[HSE06 on r2SCAN+rVV10 geometries] La-doped polar orthorhombic ZrO2 (Pca2₁) with La on 6.25% of cation sites and charge-compensating vacancies on 1.56% of O sites, (001) film, biaxial strain ε = -1%, one Zr30La2O63 quasirandom cell, lowest-lying unconstrained +P to −P path found, 32 f.u. (remark: not checked against measurements): energy barrier to polarisation reversal, ΔEb = 32.3 meV per formula unit
[HISS] 4H-SiC in P63mc, no. 186, (H_i–Cl_C) defect complex, at the h site of C, total magnetic moment 1 μ_B for q = +1 and 0 μ_B for q = 0, metastable configuration for q = +1 (remark: from an extrapolated curve; such barriers missed their lab check, and real ones can be far lower): classical barrier for hole capture at charge state 0 (configuration-coordinate diagram) = 2.42 eV
[PBEsol] interfacial Zn in the Mo(110)/Ti-TiN(111) coincidence interface (Ti-terminated TiN), one solute atom per 0.98 nm², with TiN strained 0.2% and -2.7% to fit a 14:13 surface-cell match at 0.8° rotation (remark: the same calculation in r2SCAN missed its lab check; an idealized interface, with no sites tried inside the TiN): change in Griffith work of interfacial separation per solute atom (Rice-Wang, negative if embrittling), solute on the molybdenum fracture surface = -0.68 eV
[RPBE//r2SCAN+rVV10] α-cristobalite SiO2(101) with 4.9 single silanols per nm², reaction O-AlMe2* + MeOH → O-AlMe(OMe)* + CH4 (co-reactant's ligand exchange; following O-H* + AlMe3 → O-AlMe2* + CH4; the grafted Al is bonded to one O and one OH of the surface), 1.63 nm² cell (remark: r2SCAN+rVV10 missed its lab check on barriers): reaction barrier with respect to the adsorbed initial state = 0.75 eV, transition state energy ETS referenced to the non-interacting reactants = 0.33 eV, activation barrier for the reverse reaction, starting from the adsorbed products = 1.37 eV
[HISS] GaP, Sb_Ga, M_tot = 1 μ_B at q = +1, M_tot = 0 μ_B at q = 0 (remark: other motions may carry the capture; such barriers missed their lab check, and real ones can be far lower): electron capture barrier from Marcus theory (initial charge state +1) = 0.29 eV
[r2SCAN+rVV10//rev-vdW-DF2] the reaction O3* → O2* + O* on Rh(211) precovered with 1.7 (MeCp) per nm², 1.78 nm² cell (remark: the same calculation in rev-vdW-DF2 missed its lab check on clean surfaces' barriers; an adsorbed state may be short-lived; it may split as it lands; the layer has a lower arrangement that the search missed; no saddle was found on the path; the slab's lower magnetic state isn't used): barrier along the proposed path, relative to the adsorbed reactant = 0.05 eV
[r2SCAN+rVV10//rev-vdW-DF2] the reaction Hf(NH2)CpCl2* → Hf(NH2)CpCl* + Cl* on Hf/N-terminated HfN(100) (remark: the same calculation in rev-vdW-DF2 missed its lab check): barrier height from the adsorbed reactant to the transition state = 0.32 eV
[PW6B95-D3(BJ)//ωB97X-D3(BJ)] pre-reaction complex of the gas-phase protolysis WBr5 + CH3CH2OH → W(CH3CH2O)Br4 + HBr, total electron spin 1/2 (remark: not checked against measurements; strong spin-orbit coupling is left out): 298 K enthalpy referenced to the isolated reactants = -75.7 kJ mol⁻¹
[r2SCAN] Pt3Ge2 in Cmcm, no. 63 (remark: not checked against measurements; the lattice has imaginary phonons at 295 K in one or more functionals): areal ballistic conductance for transport normal to the (001) plane = 0.518 ×10¹⁵ S/m², areal ballistic conductance for transport normal to the (100) plane = 0.737 ×10¹⁵ S/m², areal ballistic conductance for transport normal to the (010) plane = 0.494 ×10¹⁵ S/m², areal ballistic conductance for transport normal to the (110) plane = 0.718 ×10¹⁵ S/m², areal ballistic conductance for transport normal to the (101) plane = 0.691 ×10¹⁵ S/m², areal ballistic conductance for transport normal to the (011) plane = 0.509 ×10¹⁵ S/m²
[r2SCAN ΔSCF on r2SCAN+rVV10 geometries] chlorine-passivated α-Al2O3(0001), 5.1 terminal Cl + 5.1 bridging OH per nm², C atom (in C4H10AlO; bonded to H, O and 2 C) of the adsorbed product of the step O-H* + AlMe2(OiPr) → O-AlMe(OiPr)* + CH4, adsorbed at an areal density of 0.73/nm² (remark: its lab check passed, but had no case like this; the product may have lower forms): BE(C 1s) relative to E_vac of the surface prior to adsorption (single-line experimental calibration) = 292.94 eV
[r2SCAN with half a core hole] a-InGaO (In:Ga = 2:1), O atom (neighbours In at 2.08 Å (which has 5 O), In at 2.09 Å (5 O), In at 2.24 Å (6 O); 2.63 Å from the defect) at an O vacancy (charge +2; the missing O was bonded to 2 In and 1 Ga; nearest metals Ga at 2.1 Å, In at 2.3 Å, In at 2.4 Å, In at 3.4 Å and In at 3.6 Å), 1 eV broadening, energies calibrated against the measured ZnO peak (remark: not checked against measurements; a learned potential made the glass): O K-edge absorption cross section at the 1st of 4 peaks = 1.09 Mb, oxygen K-edge photoabsorption cross section at peak 2 of 4 = 0.93 Mb, σ_abs at the 3rd of 4 O K-edge peaks = 0.43 Mb, σ_peak (O K-edge, peak 4 of 4) = 0.43 Mb
[r2SCAN] AlAs in F-43m, no. 216, [111] tensile test at a constant confining pressure of 4 GPa, other stresses relaxed, stress and strain measured from the hydrostatically compressed state: transverse strain along [1-10] at 15% tensile strain = -2.3 %, transverse strain along [1-10] at 17.5% tensile strain = -2.4 %, transverse strain along [1-10] at 20% tensile strain = -2.5 %, transverse strain along [1-10] at 22.5% tensile strain = -2.5 %
[harmonic transition-state theory on optB88-vdW//rev-vdW-DF2] step CH3N(CH3)CHC(CH3)O* → N(CH3)2* + CH3C(CH)O* on the (001) surface of η2-CuAl (b < c < a) with Al/Cu termination (remark: the same calculation in rev-vdW-DF2 missed its lab check on barriers): log10 kf(200 °C) in s⁻¹ = 8.2, log10 kf(300 °C) in s⁻¹ = 9.2, log10 kf(400 °C) in s⁻¹ = 9.9, log10 kb (s⁻¹ per site, unit coverages) at 300 °C = 0.1
[ωB97X-D3(BJ)] gas-phase ligand exchange Rh(hfac)(CO)2 + SiH2Cl2 → RhCl(CO)2 + SiH2ClOC(CF3)(CHC(CF3)(O)), hfac: hexafluoroacetylacetonate: r(Rh–O) of the reacting bond in the first reactant = 2.05 angstrom, MBO(Rh–O) for the reacting bond in the first reactant = 0.74, Rh partial charge in the first reactant (Hirshfeld scheme) = 0.25 e, R_Si–Cl (reacting bond in reactant 2) = 2.04 angstrom, Mayer bond order in reactant 2 of the Si–Cl bond involved in the reaction = 1.18, Hirshfeld charge on Si in the second reactant = 0.35 e
[r2SCAN] ZnTe in F-43m, no. 216, tensile axis ∥ [111], all other σij = 0: interatomic distance of the most elongated Zn-Te neighbor pair at 0% strain in tension = 2.648 angstrom, interatomic distance of the most elongated Zn-Te neighbor pair at 1% strain in tension = 2.662 angstrom, interatomic distance of the most elongated Zn-Te neighbor pair at 2.5% strain in tension = 2.683 angstrom, interatomic distance of the most elongated Zn-Te neighbor pair at 5% strain in tension = 2.727 angstrom, interatomic distance of the most elongated Zn-Te neighbor pair at 7.5% strain in tension = 2.777 angstrom, interatomic distance of the most elongated Zn-Te neighbor pair at 10% strain in tension = 2.842 angstrom
[B3LYP-D4/C-PCM] the second transition state in the aqueous cleavage of the Si-N bond of Si(CH3)3-NHSiH3 (a cluster model of SiCN) by OH⁻ with N(CH3)4⁺, 3 further explicit waters, etchant at 1 mol/L, its parts already together, associative path; at this point: Si-N breaks and H transfer: Si–N distance to the leaving group = 2.144 angstrom, magnitude of the imaginary frequency ν‡ = 1104 cm⁻¹
[HSE06] SiO2 on polar-face GaN, N atom (bonded to 1 Si at 1.85 Å and 3 Ga at 1.94 to 2.00 Å; bonded to the added Si; 1.4 Å into the GaN from the interface at the Ga face (0001) of GaN) at a Ga dangling bond (backed by three N) with Si in place of the Ga (charge 0; 0.6 Å into the GaN from the interface at the Ga face (0001) of GaN) in a stack (remark: one small model of the interface): ground-state IAO charge of N = -0.87 e
[harmonic transition-state theory on r2SCAN+rVV10//rev-vdW-DF2] CH3CH(CH3)OH* dissociation to CH3CH(CH2)OH* + H* on F/Mo(110) with 10.7 F atoms/nm², periodic surface cell of 1.12 square nanometres (remark: the same calculation in rev-vdW-DF2 missed its lab check on clean surfaces' barriers; the layer has a lower arrangement that the search missed; the layer rearranges into a higher form than its reference, and a lower one may exist; any barrier to entering the layer is left out; may be too fast, as any rise to the separated fragments isn't counted): log10(sr) at 300 °C, with sr the reactive sticking coefficient without blocking by the layer = -1.9
[HSE06 on r2SCAN geometries] amorphous In-Zn oxide (In:Zn = 1:1), In atom (neighbours O at 2.04, 2.11, 2.12, 2.14 and 2.28 Å; nearest metal Zn at 3.04 Å; 2.24 Å from the defect) at an O vacancy with one H 2.7 Å away (charge 0; as H on metal; the missing O was bonded to 2 In and 1 Zn; the metals nearest to the vacant site are In at 1.7 Å, Zn at 2.1 Å, In at 2.2 Å, In at 3.1 Å and Zn at 3.7 Å) (remark: a learned potential made the glass; this form is never the stable one in HSE06): Ns↑ − Ns↓ in the atom's PAW sphere = 0.001 electrons, p-orbital spin population in the atom's PAW sphere = 0.002 electrons, d-orbital spin population in the atom's PAW sphere = 0.004 electrons
[HSE06+D3(BJ)//r2SCAN+rVV10] single Ir adatom on Si(111) passivated by one CH3 per top-layer Si atom, non-reacted adsorption configuration (remark: the same calculation in r2SCAN+rVV10 missed its lab check; may include a change of the surface itself; an atom lies within the surface): adatom adsorption energy vs. free atom, sign chosen so that positive means bound = 5.41 eV
[optB86b-vdW] single GaSe-type AlSe layer on a single ZrS2 layer in antiparallel orientation and AbC AccA registry, atomic planes listed from the bottom, A/B/C for anions, layers strained to share one in-plane unit cell (remark: not checked against measurements): dipole potential step (upper vacuum relative to lower vacuum) = 95.6 mV, interlayer shear mode frequency in the rigid-layer approximation = 17.4 cm⁻¹, LB mode frequency (rigid-layer approximation) = 36.2 cm⁻¹
[r2SCAN] a-GaZnO (Ga:Zn = 2:1), O atom (bonded to 2 Ga and 2 Zn; 3.15 Å from the defect) at interstitial H (charge +1; as a hydroxyl; nearest metals Zn at 2.4 Å, Ga at 2.5 Å, Ga at 2.8 Å, Ga at 2.8 Å and Ga at 2.9 Å) (remark: not checked against measurements; a learned potential made the glass; includes a lasting rearrangement of the glass; without the cell's charged background, about 0.2 eV higher per unit of positive charge; with the core hole its sign may differ): initial-state O 1s core-level shift (CLS) from the mean O binding energy in the defect-free film = 0.54 eV, initial-state oxygen 1s core-electron binding energy minus that of the same atom without the defect = 0.08 eV
[HSE06] B-Nb2O5 in C2/c, no. 15, Bi_Nb (remark: spin-orbit coupling matters here, and is left out; the host's gap is unsure): trap level Et − Ev (+1/0) = 0.73 eV, donor ionization energy (+1/0) = 3.36 eV, trap level Et − Ev (0/-2) = 2.24 eV, trap depth Ec − Et (0/-2) = 1.84 eV
[HSE06 on r2SCAN geometries] a-InGaO (In:Ga = 1:1), O atom (bonded to 3 In and 1 Ga at 1.94 to 2.34 Å), undefected host, quenched structure no. 6 (remark: such values missed their lab check; a learned potential made the glass): C_Q(¹⁷O) = -1.84 MHz
[LAK on r2SCAN geometries] a-InZnO (In:Zn = 1:5), Zn atom (bonded to 4 O; to 5 O without the defect; 2.55 Å from the defect) at an O vacancy holding one H (charge +1; as H on metal; the missing O was bonded to 4 Zn; nearest metals Zn at 1.9 Å, Zn at 2.0 Å, Zn at 2.0 Å, Zn at 2.6 Å and In at 3.0 Å) (remark: such values missed their lab check; a learned potential made the glass): ⁶⁷Zn quadrupole coupling constant (C_Q) = -19.6 MHz
[HSE06] an O vacancy with added 2 H near the interface of SiO2 on Si(001) (model 2), 0.8 Å into the Si from interface 1 (remark: one site in one model; one charge is only metastable; this method missed its lab check): (+2/0) charge transition level above the Si VBM = -0.55 eV, (+1/0) charge transition level above the Si VBM = -1.38 eV, (0/-1) charge transition level above the Si VBM = 3.04 eV, (0/-2) charge transition level above the Si VBM = 2.08 eV
[optB88-vdW on rev-vdW-DF2 geometries] (111) face of bare nickel, ordered monolayer of the carboxylic acid C7H5F9O2 (R-COOH → RCOO* + ½ H2, R = 1H,1H,2H,2H-perfluorohexyl), Γ = 2.75 molecules nm⁻², 1/cell (remark: not checked against measurements; noisy by about 0.05 eV): work function of the bare surface = 5.38 eV
[DD-r2SCAN + one-dimensional multiphonon theory with HSE06 coupling] InGaZnO4 in P2/m, W on In's site next to a vacancy of Ga, with its cations ordered, on the In site with 6 O neighbours at a mean 2.19 Å, net spin 2 μB at charge +2 and 1 μB at charge +1 (remark: from an extrapolated curve; such values missed their lab check badly, and real capture can be far faster): direct multiphonon hole capture cross-section at 300 K, charge state +1 = 4.6e-18 cm²
[HSE06] missing O atom near the interface of noncrystalline SiO2 with the β-Ga2O3(-201) surface, 5.1 Å into the amorphous SiO2 from interface 1, total charge 0, reaction: Si-Si + HF → Si-F + H-Si (remark: one path at one site in one model; an end point may not be fully relaxed; not checked against measurements): forward activation energy = 1.40 eV, reverse activation energy = 3.00 eV, EFS − EIS = -1.60 eV
[ωB97M-V/C-PCM//B3LYP-D4] Si–O bond scission in Si(OSiH3)2(CH3)–OSiH3 (low-k SiCOH cluster model) by H3PO4 together with H3O⁺ in water, reactants plus 3 explicit H2O, preformed etchant complex conc. 1 M, direct non-adduct route (remark: this method missed its lab check): Δ‡G at 25 °C (greatest increase from the reactants or any preceding local minimum) = 90.4 kJ mol⁻¹, log10(k_Eyring/s⁻¹) per bond at 25 °C with 1 mol/L pre-associated etchant = -3.0
[rev-vdW-DF2] reaction SiH3CH3* → CH3* + SiH3* on Ni-terminated δ-Ni2Si(100) (axes b < a < c) precovered with 2.9 CH2CHCH2 per nm², periodic surface cell of 1.05 square nanometres (remark: this method missed its lab check on clean surfaces' barriers; the barrier may be too high, as the path starts above the reactants' lowest state; the layer rearranges into a higher form than its reference, and a lower one may exist; an earlier saddle may be higher; the clean surface's value is doubtful): ΔEa,app (covered − clean), with gas-phase reference states = 0.85 eV
[r2SCAN] amorphous Ga-Zn oxide (Ga:Zn = 5:1), 11 O atoms (those within 4 Å of the defect) at interstitial H (charge -1; as H on metal; nearest metals Ga at 1.6 Å, Zn at 2.0 Å, Ga at 3.1 Å, Zn at 3.1 Å and Zn at 3.2 Å) (remark: not checked against measurements; a learned potential made the glass; usually not the lowest form at this charge; includes a lasting rearrangement of the glass; without the cell's charged background, about 0.2 eV higher per unit of positive charge): site-averaged initial-state O 1s CLBE shift relative to the same sites without the defect = -0.17 eV